DFT results

trigonal Ca1 Ir2 P2 (space group P3_121) by PBE => theoretical density 8.90 g/cm³, decomposition energy ΔEd (compound minus competing phases) -19 meV atom⁻¹, cohesive energy 5.61 eV/atom
cubic Cs1 F6 K1 Zr1 (space group F-43m) by r2SCAN => theoretical density 3.16 g/cm³, decomposition energy ΔEd (compound minus competing phases) 34 meV atom⁻¹, cohesive energy 5.05 eV/atom
orthorhombic O4 Ru1 V1 (space group Cmmm) by r2SCAN => theoretical density 5.90 g/cm³, decomposition energy ΔEd (compound minus competing phases) 34 meV atom⁻¹, cohesive energy 5.60 eV/atom, electronic DOS g(EF) 0.45 per eV per atom
rhombohedral Cl1 F2 Na1 (space group R-3m) by PBE => theoretical density 2.22 g/cm³, cohesive energy 2.83 eV/atom
tetragonal Bi1 Ca1 Cl1 O2 (space group P4mm) by r2SCAN+rVV10 => theoretical density 5.04 g/cm³, cohesive energy 4.53 eV/atom
stannite-type Cu2MnSnSe4 by PBE => theoretical density 5.29 g/cm³, decomposition energy ΔEd (compound minus competing phases) 28 meV atom⁻¹, cohesive energy 3.39 eV/atom, electronic DOS g(EF) 0.03 per eV per atom [observed: density = 5.43 g/cm³ (tetragonal, X-ray density)]
cubic I1 Na1 (space group Fm-3m) by PBE => theoretical density 3.57 g/cm³, decomposition energy ΔEd (compound minus competing phases) -862 meV atom⁻¹, cohesive energy 2.48 eV/atom [observed: density = 3.67 g/cm³, cohesive energy = 2.602 eV per atom]
CeIr2Si2 (space group P4/nmm) by r2SCAN => theoretical density 11.32 g/cm³, cohesive energy 6.64 eV/atom, electronic DOS g(EF) 0.62 per eV per atom
alpha-AgGaO2 (space group R-3m) by r2SCAN => theoretical density 7.27 g/cm³, decomposition energy ΔEd (compound minus competing phases) -63 meV atom⁻¹, cohesive energy 4.27 eV/atom
orthorhombic Ir3 Si5 Y2 (space group Ibam) by PBEsol => theoretical density 9.13 g/cm³, electronic DOS g(EF) 0.37 per eV per atom
triclinic Pd2 Se3 Te1 (space group P1) by r2SCAN+rVV10 => theoretical density 6.89 g/cm³, decomposition energy ΔEd (compound minus competing phases) 30 meV atom⁻¹, cohesive energy 3.55 eV/atom
monoclinic P4 S6 (space group P2_1/m) by r2SCAN+rVV10 => theoretical density 2.23 g/cm³, decomposition energy ΔEd (compound minus competing phases) 15 meV atom⁻¹, cohesive energy 3.46 eV/atom
tetragonal B1 Fe1 (space group I4_1/amd) by PBE => theoretical density 6.91 g/cm³, decomposition energy ΔEd (compound minus competing phases) -65 meV atom⁻¹, cohesive energy 5.97 eV/atom, electronic DOS g(EF) 0.67 per eV per atom [observed: B1 Fe1 (Pnma): density = 6.75 g/cm³]
NdZn2Ga2 (space group I4/mmm) by r2SCAN => theoretical density 7.33 g/cm³, decomposition energy ΔEd (compound minus competing phases) 44 meV atom⁻¹, electronic DOS g(EF) 0.28 per eV per atom
rhombohedral Hf1 O3 Pb1 (space group R3c) by r2SCAN+rVV10 => theoretical density 10.28 g/cm³, decomposition energy ΔEd (compound minus competing phases) 11 meV atom⁻¹, cohesive energy 6.48 eV/atom
rhombohedral Ag1 Bi1 P2 S6 (space group R3) by r2SCAN+rVV10 => theoretical density 4.18 g/cm³, decomposition energy ΔEd (compound minus competing phases) 5 meV atom⁻¹, cohesive energy 3.47 eV/atom
triclinic Be3 O13 P4 (space group P1) by r2SCAN => theoretical density 2.47 g/cm³, decomposition energy ΔEd (compound minus competing phases) 20 meV atom⁻¹, cohesive energy 5.64 eV/atom
hexagonal Lu6 Sb2 V1 (space group P-62m) by r2SCAN => theoretical density 9.54 g/cm³, cohesive energy 4.53 eV/atom, electronic DOS g(EF) 0.425 per eV per atom
rhombohedral Br1 Cl1 Cs2 (space group R-3m) by r2SCAN+rVV10 => theoretical density 3.58 g/cm³, decomposition energy ΔEd (compound minus competing phases) 42 meV atom⁻¹, cohesive energy 3.25 eV/atom
trigonal Ba1 O6 Pa2 (space group P-31m) by r2SCAN => theoretical density 6.89 g/cm³, cohesive energy 7.24 eV/atom
triclinic Ag5 Li7 S6 (space group P1) by r2SCAN+rVV10 => theoretical density 4.18 g/cm³, cohesive energy 3.44 eV/atom
orthorhombic Ni1 Sb1 Th1 (space group Pnma) by r2SCAN => theoretical density 9.96 g/cm³, decomposition energy ΔEd (compound minus competing phases) 48 meV atom⁻¹, cohesive energy 5.23 eV/atom, electronic DOS g(EF) 0.82 per eV per atom
orthorhombic Ca1 H1 Ni1 Sb1 (space group Pnma) by r2SCAN => theoretical density 5.76 g/cm³, cohesive energy 3.51 eV/atom, electronic DOS g(EF) 0.33 per eV per atom
CeCoSi (space group P4/nmm), no spin by r2SCAN => theoretical density 7.08 g/cm³, cohesive energy 5.01 eV/atom, electronic DOS g(EF) 2.41 per eV per atom